Simulation summary

[DD-PBE0 on HSE06 geometries] bixbyite diindium trioxide, nitrogen–titanium defect pair (NO–TiIn), charge +3, spin 1/2, on the In site with 6 O at a mean 2.19 Å, about C1 symmetry, nucleus: O with 1 N at 1.34 Å and 1 Ti at 1.98 Å, 1.34 Å from the atom with the most spin: Fermi contact hyperfine coupling a_iso of ¹⁷O = -25.8 MHz, electron–nuclear dipolar coupling constant T for ¹⁷O (A∥ = A_iso + 2T) = -46.9 MHz, oxygen-17 quadrupole coupling constant (QCC) = -9.30 MHz, integrated spin magnetization in the atom's Voronoi volume = 0.270 electrons
[DFT-HSE06] Ga replacing Si near the interface of SiO2 on the polar Al0.25Ga0.75N surfaces, 2.0 Å into the amorphous SiO2 from interface 2, the N face, (000-1), of Al0.25Ga0.75N against SiO2, at a site bonded to 1 N + 3 O (remark: one site in one model; this method missed its lab check; includes rebonding): vertical trap level above EV of Al0.25Ga0.75N, charge state 0 → -1 = 2.44 eV, lattice relaxation energy following the vertical 0 → -1 transition = 1.23 eV, vertical trap level above EV of Al0.25Ga0.75N, charge state -1 → 0 = 0.23 eV, lattice relaxation energy following the vertical -1 → 0 transition = 0.99 eV, ΔQ (0/-1) = 8.8 amu^½ Å
[HSE06 ΔSCF on r²SCAN geometries] wurtzite gallium mononitride (P63mc), cadmium–gallium defect pair (Cd_{Ga}–Ga_{i}), charge +2, atom: Cd with 5 N at 2.05 to 2.43 Å and 5 Ga at 2.40 to 2.62 Å, part of the defect (remark: such values missed their lab check, which had only other elements): Cd 3d binding energy minus that of cadmium substituting for gallium in charge state -1 = 2.89 eV
[RPBE on rescaled r²SCAN geometries] aluminium (Al) (Fm-3m), iodine in an interstitial position (I_{i}), most stable site, I takes a site of Al and pushes that atom out, I next to 13 Al, host Al displaced off the lattice sites, I taken from I2 gas (remark: not checked against measurements; the small cell strains the interstitial, raising its energy): solution energy E_sol excluding zero-point energy = 5.83 eV, ZPE-corrected solution energy (ZPE from r2SCAN) = 5.84 eV
[DFT-HSE06] 4H-carborundum (P63mc), boron–magnesium defect pair (BSi–MgSi), 4H polytype, charge -2, spin 1/2, on the quasi-cubic site of Si and the quasi-cubic site of Si, about C1 symmetry, nucleus: C with 4 Si at 1.87 to 1.90 Å, 2.88 Å from the atom with the most spin: A(¹³C) principal value (smallest in magnitude) = 7.26 MHz, ¹³C hyperfine principal value A2 (intermediate in magnitude) = 7.46 MHz, ¹³C hyperfine tensor eigenvalue with the largest absolute value = 26.1 MHz, core-polarization correction to the ¹³C Fermi-contact hyperfine coupling = -6.69 MHz
[r²SCAN with HSE06 band edges] α-quartz germanium(IV) oxide, palladium in an interstitial position (Pd_{i}) (remark: a lower state may be missing): highest stable charge state = 3 e
[r²SCAN on HSE06 geometries] theta-aluminum(III) oxide (C2/m), oxygen divacancy (VO–VO), charge +1, spin 1/2, on the O site with 3 Al at a mean 1.83 Å and the O site with 3 Al at a mean 1.79 Å, about C1 symmetry, nucleus: O with 3 Al at 1.76 to 1.88 Å, 1.78 Å from the atom with the most spin (remark: this charge is never the stable one; in a test radical the isotropic part was over 25% off the all-electron value): Fermi contact hyperfine coupling a_iso of ¹⁷O = -14.7 MHz, electron–nuclear dipolar coupling constant T for ¹⁷O (A∥ = A_iso + 2T) = -4.49 MHz
[HSE06 on r²SCAN+rVV10 geometries] polar orthorhombic Hf0.5Zr0.5O2 (space group Pca2₁), clamped to the polar phase's (011) plane at +2% biaxial strain, in its own lowest orientation, one quasi-random Hf16Zr16O64 cell (remark: not checked against measurements): relative energy with respect to the ferroelectric Pca2_1 film = 0.0 meV per formula unit
[DFT-HSE06] hexagonal La2O3 (P-3m1), vanadium (V, which isn't a vacancy) on La's site, net spin 1 μB at charge +3 and 0 μB at charge +2 (remark: from an extrapolated curve; such values missed their lab check): structural relaxation energy of the q = +3 state from the atomic positions of the q = +2 state = 1.01 eV, Huang–Rhys factor in charge state +3, starting from the geometry of charge state +2 = 37
[rev-vdW-DF2 on r²SCAN+rVV10 geometries] amorphous Al3O3N, reaction Al-N + H2 → Al-H + H-N of one molecule with one Al-N bond, at one 2.04 Å bond picked for a low transition state, with the attacked Al bonded to 1 O and 3 N, and the leaving N to 4 Al at angles of 107°, 110° and 112° to the bond (remark: not checked against measurements; a learned potential made the glass; the search is unsure in glasses with a metal): ΔE(free molecule + empty glass → pre-reaction complex) = 0.73 eV
[rev-vdW-DF2] the reaction Cu(dmap)2* → Cu(CH3N(CH3)CH2C(CH3)O)(dmap)* + H* on Al/Cu-terminated η2-CuAl(001) (axes b < c < a), dmap: 1-dimethylamino-2-propoxide (remark: it probably has a faster way to split): carbon-hydrogen distance in the activated complex (bond being broken) = 2.09 Å, magnitude of the imaginary frequency at the transition state in the rigid-slab approximation = 373 cm-1, transition-state net Bader charge of the adsorbate = -1.76 e, zero-point energy contribution to the forward activation barrier = -0.26 eV
[rev-vdW-DF2 + harmonic transition-state theory] outward H diffusion at RuAl(110) (Al/Ru termination), the most weakly bound atom of an adsorbed layer of 10.5 H atoms/nm² (8 per cell), with the others left on the surface, from its most stable site up to 2.15 Å deep to that on the surface, no tunneling (remark: not checked against measurements): base-10 logarithm of the rate constant in s⁻¹ at 200 °C = 13.0, base-10 logarithm of the rate constant in s⁻¹ at 300 °C = 13.1, base-10 logarithm of the rate constant in s⁻¹ at 400 °C = 13.1